As4Mg2SiSn [I-4, #82] was studied in PBEsol, where its m_h* (harmonic average over directions) equals 0.219 m_e.

ordered AlAs0.625Sb0.375 [Cm, #8] was studied in vdW-DF-cx, where its m_h* (harmonic average over directions) equals 0.217 m_e.